Q: What does DFT (PBEsol) give for anatase TiO2 with 2 Ga for Ti and 1 Mo for Ti in 8 formula units (lowest arrangement found, stress-free, space group Cm, the ideal anatase cell's axes a ≤ b) (remark: not checked against measurements; includes local shifts around the defects)?
A: The average polar displacement of Ti along a is 0.000 angstrom, the site-averaged Ti polar displacement δb is 0.006 angstrom, the site-averaged Ti polar displacement δc is 0.024 angstrom and the ionic contribution to the polarization based on formal charges is 2.1 μC/cm2.

Task: estimate the scalar-relativistic LDA result for an isolated pair of neutral Ne and Cr atoms (lowest electronic state found, relative to the separate atoms) (remark: not checked against measurements).
Answer: V(r = 0.125 Å) 11688.5 eV, V(r = 0.15 Å) 8476.8 eV, V(r = 0.2 Å) 4833.7 eV, V(r = 0.25 Å) 3008.7 eV, V(r = 0.3 Å) 2016.0 eV and V(r = 0.35 Å) 1422.7 eV

Task: estimate the r²SCAN+rVV10 result for initially bare Cu(110), after adsorbing 5.6 H per nm² (0.72 nm² cell) (remark: from a provisional projection).
Answer: mean ICOHP of the intact Cu–Cu back bonds before modification, for surface Cu bonded to 1 H of the added atoms -0.88 eV and mean ICOHP of the intact Cu–Cu back bonds after modification, for surface Cu bonded to 1 added H -0.81 eV

Q: What does r²SCAN+rVV10//rev-vdW-DF2 give for the reaction Mo(acac)* → Mo(CH3C(O)CC(CH3)O)* + H* on Mo(110) (acac: acetylacetonate) (remark: the same calculation in rev-vdW-DF2 missed its lab check)?
A: The Ea from the adsorbed reactant is 0.60 eV.

Task: estimate the LC-ωPBE-D3(BJ)/SMD//B3LYP-D4 result for the aqueous oxidation of the Si-Si bond of SiH(OH)-SiH2 in the ring SiH(OH)(SiH2)4 (a cluster model of amorphous silicon) by peracetic acid (multistep oxidation in 1 M etchant with 3 extra explicit solvent waters) (remark: this method missed its lab check; the change with temperature is unreliable).
Answer: log10 of the Eyring rate constant per bond (s⁻¹) at 80 °C and 1 M etchant -2.7

Task: estimate the scalar-relativistic ωB97M-V result for the isolated neutral Ag–Re diatomic system (lowest electronic state found, classical scattering, repulsive part of the potential, vs. center-of-mass energy) (remark: not checked against measurements).
Answer: transport cross section at 100 eV 5.19 Å², transport cross section at 300 eV 3.40 Å², transport cross section at 1000 eV 2.01 Å² and transport cross section at 3000 eV 1.14 Å²

Task: estimate the DD-PBE0 result for self-trapped holes (a peroxide at charge +2) in amorphous In-Ga-Zn oxide (In:Ga:Zn = 3:1:1) (on atoms within a few Å of an O site at the top of the valence band, originally bonded to Zn at 1.88 Å, Zn at 1.97 Å, In at 2.09 Å, Fermi level at the conduction band minimum, against the perfect film) (remark: a learned potential made the glass; not checked against measurements, and a related check on crystals missed; a single hole may be bound too weakly; one site in one model).
Answer: defect formation energy E^f[X^q] for q = +1 2.23 eV

Q: What does LAK on r²SCAN geometries give for a Zn atom (bonded to 4 O; 3.54 Å from the defect) at an O vacancy holding one H (charge +1; as H on metal; the missing O was bonded to 3 In and 1 Zn; nearest metals Zn at 1.9 Å, In at 2.2 Å, In at 2.6 Å, In at 2.7 Å and Zn at 2.7 Å) in a-InZnO (In:Zn = 1:1) (remark: such values missed their lab check; a learned potential made the glass)?
A: The ⁶⁷Zn NQCC (C_Q) is 26.8 MHz.